Computed values

GFN1-xTB (tight binding) predicts that NbWMoS6 (P3m1) (remark: doubtful: it relaxed to a cell whose proportions differ from the given one's by over 8%) has a C33 of 86.43 GPa, a C44 of 8.92 GPa and a Poisson's ratio from the Hill-averaged bulk and shear moduli of 0.290.
DFT-PBEsol gives Y3AuIn5 (P-62m) a C33 of 117.0 GPa, a C44 of 55.65 GPa, a Poisson's ratio from the Hill-averaged bulk and shear moduli of 0.281, a longitudinal wave speed cL in a polycrystal of 3.898 km s⁻¹, a vt (polycrystal) of 2.153 km s⁻¹ and a θD^el of 248.3 K.
DFT (LDA) gives magnesium indium selenide (P-42m) a C33 of 47.47 GPa, a C44 of 24.67 GPa, a Poisson's ratio from the Hill-averaged bulk and shear moduli of 0.303, a longitudinal wave speed cL in a polycrystal of 3.534 km s⁻¹, a vt (polycrystal) of 1.877 km s⁻¹ and a θD^el of 208.4 K.
DFT-r2SCAN gives HfTa2N (P4/nmm) a C33 of 364.6 GPa, a C44 of 96.50 GPa, a Poisson's ratio from the Hill-averaged bulk and shear moduli of 0.328, a longitudinal wave speed cL in a polycrystal of 4.726 km s⁻¹, a vt (polycrystal) of 2.389 km s⁻¹ and a θD^el of 322.5 K.
DFT-PBEsol gives La2RhIn4Pb2 (I4/mmm) (cell parameters taken from La2RhIn4Ge2) a C33 of 199.5 GPa, a C44 of 16.59 GPa, a Poisson's ratio from the Hill-averaged bulk and shear moduli of 0.352, a longitudinal wave speed cL in a polycrystal of 3.989 km s⁻¹, a vt (polycrystal) of 1.907 km s⁻¹ and a θD^el of 222.6 K.
DFT-HSE06 gives BaTiP2 (R-3m) a C33 of 157.7 GPa, a C44 of 60.20 GPa, a Poisson's ratio from the Hill-averaged bulk and shear moduli of 0.262, a longitudinal wave speed cL in a polycrystal of 5.401 km s⁻¹, a vt (polycrystal) of 3.067 km s⁻¹ and a θD^el of 359.7 K.
MACE-MPA-0+D3(BJ) (machine-learned potential) gives silicon disulfide (P42/nmc) (cell parameters taken from GeS2) a C33 of 11.07 GPa and a Poisson's ratio from the Hill-averaged bulk and shear moduli of 0.188.
DFT-PBEsol predicts that CsRbZn2Bi2 (P4mm) has a C33 of 20.10 GPa, a C44 of 6.47 GPa, a Poisson's ratio from the Hill-averaged bulk and shear moduli of 0.259, a longitudinal wave speed cL in a polycrystal of 2.186 km s⁻¹, a vt (polycrystal) of 1.247 km s⁻¹ and a θD^el of 127.9 K.